First-principles data

- NbTaCN (#6): r²SCAN formation energy per atom -0.51 eV atom⁻¹